{"formula": "ordered NaInAs0.5P0.5", "sg": "#2", "xc": "SevenNet-l3i5 (machine-learned potential)", "energy of formation [eV/atom]": -0.35}
{"formula": "ordered Cd0.5Hg0.125Zn0.375Se", "sg": "#8", "case": "neutral v_Cd center (site 1 of 4), 32-atom cell", "xc": "HSE06", "calculated widest gap near the Fermi level [eV]": 1.390, "calculated gap between filled and empty levels [eV]": 0.000}
{"formula": "Pd12AuSn3", "sg": "P4/mmm", "case": "Co substituting for Pd (site 2 of 5), 1 in 24", "xc": "PET-OMat-S (machine-learned potential)", "substitution energy [eV]": 1.20}
{"formula": "ordered In0.8Ga0.2P(100) surface", "sg": "#82", "case": "18.3 Å film", "xc": "PBEsol", "surface energy [J/m2]": 0.98}